DFT results

Bi2 Te3, free-standing 2D crystal
functional: rev-vdW-DF2
electron affinity χ: 4.51 eV

C1 Ti1 W1 in P3m1
functional: BLYP
density of states within about 0.4 eV of the Fermi energy: 0.454 states/eV per atom